First-principles data

Within HSE06 (relaxed in HSE06), a molecule of O<sub>2</sub> occupying an interstice of an amorphous InGaZnO<sub>4</sub> network quenched at 270 kelvin per picosecond (at a site beside a void where it rests at charge 0 as a triplet O2 molecule, with O bonded to In at 2.60 Å, and O bonded to Zn at 2.37 Å, Fermi level at the conduction band minimum, against O2 gas) (remark: a learned potential made the glass; not checked against measurements, and a related check on crystals missed; without dispersion; one site in one model) is found to have a defect formation energy, q = 0 of 1.36 eV, a defect formation energy, q = -1 of 0.33 eV and a defect formation energy, q = -2 of -0.28 eV.
Within r2SCAN+rVV10//rev-vdW-DF2, the cyclo-C(CHC)CCCHCHCH adsorption structure on Mo(321) (remark: the same calculation in rev-vdW-DF2 missed its lab check) is found to have a reaction energy of formation from gaseous CH<sub>4</sub> and gaseous H<sub>2</sub> of 7.13 eV.
An O atom (bonded to 3 In; 3.52 Å from the defect) at an O vacancy holding one H (charge -1; as H on metal; the missing O was bonded to 4 In; nearest metals In at 1.7 Å, In at 1.9 Å, In at 2.2 Å, In at 3.1 Å and In at 3.7 Å) in amorphous In-Ga-Zn-O (In:Ga:Zn = 10:1:1) was studied in LAK on r2SCAN geometries (remark: such values missed their lab check; a learned potential made the glass; it may ionize in a larger cell; metals trap two of the electrons, and in HSE06 such forms are almost never as stable as charge +1), where its ¹⁷O quadrupolar coupling constant C_Q equals 4.10 MHz.
Within DD-RSH-CAM, a gallium atom occupying a tin lattice site (Ga<sub>Sn</sub>) in rutile SnO<sub>2</sub> (space group P4<sub>2</sub>/mnm, No. 136) (remark: the carriers may be the host's own; a charge may not be stable; this method missed its lab check) is found to have a highest stable charge state of 1 e.
Within DFT-LDA, wurtzite AlN with Mg on 8.33% of the cation sites and Si on 8.33% of the cation sites ((0001) film at 0% biaxial strain, one quasi-random Al40Mg4Si4N48 cell) (remark: the same calculation in r2SCAN+rVV10 missed its lab check) is found to have an electronic dielectric constant in the basal plane of 4.48 and an ε<sub>zz</sub>^∞ (z ∥ c) of 4.72.
Within ωB97M-V/SMD//B3LYP-D4, the first transition state in the aqueous cleavage of the Si-N bond of Si(NHSiH3)2F-NHSiH3 (a cluster model of silicon nitride) by water (3 further explicit waters, in pure water, associative path; at this point: Si-O forms) is found to have a WBI of the Si–N bond to the leaving group of 0.79, an IAO atomic charge at the Si centre of 1.83 e, a leaving-nitrogen IAO charge of -1.19 e and a Wiberg index for the partially formed Si-O bond of 0.10.
The reaction C3H9OSi* + H2O → C3H10OSi + OH* at a full inhibitor layer of hexamethyldisilazane (bound by SiMe3(NHSiMe3) + H* → SiC3H9* + SiC3H11N; 2.5 per nm²) on amorphous HfO2 with 6.7 OH per nm² (1.19 nm² cell, gas at 10 Pa) was studied in transition-state theory on r2SCAN+rVV10 (remark: this method missed its lab check on layers' densities and losses; one patch of a glass that a learned potential made), where its log10(r<sub>net</sub> / s⁻¹) per site at 150 °C, competing reactions neglected equals -0.2, its log10(r<sub>net</sub> / s⁻¹) per site at 250 °C, competing reactions neglected equals 0.0, its log10(r<sub>net</sub> / s⁻¹) per site at 350 °C, competing reactions neglected equals 0.1 and its log10(r<sub>net</sub> / s⁻¹) per site at 450 °C, competing reactions neglected equals 0.1.
Within transition-state theory on RPBE//r2SCAN+rVV10, the reaction AsH3(g) + H* → AsH2* + H2(g) (exchange with a surface group; the molecule's H atom bonds to the surface group's H atom, and the rest of the molecule stays on the surface) at a surface P atom on H-terminated In<sub>0.5</sub>Ga<sub>0.5</sub>P(001)-(2×2) (one H on each dimer, 1.28 nm² cell) (remark: not checked against measurements; one random arrangement of the alloy) is found to have a log10 of the reaction rate per free site in s⁻¹ from the gas at 1 Torr and 400 °C of -8.9, a log10 of the reaction rate per free site in s⁻¹ from the gas at 1 Torr and 550 °C of -6.7 and a log10 of the reaction rate per free site in s⁻¹ from the gas at 1 Torr and 700 °C of -5.3.
the transition state of the gas-phase ligand exchange Nb((CH3)3CN)(N(CH3)2)3 + BH3 → NbH((CH3)3CN)(N(CH3)2)2 + BH2N(CH3)2 (singlet path, step 2 of 2) was studied in ωB97X-D3(BJ), where its imaginary frequency ν‡ (absolute value) equals 112 cm-1, its bond length d_Nb–B of the additional bond between the two reacting species equals 3.05 Å, its Nb-B MBO (additional reactant–reactant bond) equals 0.16 and its Σq_Hirshfeld (atoms of reactant 1) equals 0.24 e.
The reaction IMe → C5H7N2* + H* (by C-H scission; IMe = 1,3-dimethylimidazol-2-ylidene) on clean (110) facet of W (1.13 nm² cell, gas at 10 Pa) was studied in transition-state theory on optB88-vdW//r2SCAN+rVV10 (remark: r2SCAN+rVV10 missed its lab check on sticking probabilities), where its Arrhenius activation energy for reaction from the adsorbed state (250 °C) equals 0.93 eV, its base-10 logarithm of the unimolecular rate constant from the adsorbed state in s⁻¹ at 250 °C equals 3.6, its log10(k_−1/s⁻¹) for the reverse step at 250 °C equals 1.2 and its log10 of the reaction probability at 250 °C equals 0.0.
Within r2SCAN-D4/SMD//B3LYP-D4 with 12 explicit outer waters, H⁺ release on reaction of aqueous [SbF<sub>3</sub>(OH)]⁻ with H<sub>2</sub>O to form [SbF<sub>3</sub>(OH)<sub>2</sub>]²⁻ (remark: the same calculation in ωB97M-V/SMD missed its lab check; the method's mean absolute error on like measurements is 2.6 log units) is found to have a pKa value at 25 °C of 7.1.
Within B2GP-PLYP-D3(BJ)//ωB97X-D3(BJ), the gas-phase dissociative electron attachment e⁻ + Hdmae → dmae⁻ + H (parent molecule: 2-dimethylaminoethanol, dmae: 2-dimethylaminoethoxyl radical) (remark: not checked against measurements) is found to have a thermodynamic threshold (T = 0 K) of 2.61 eV.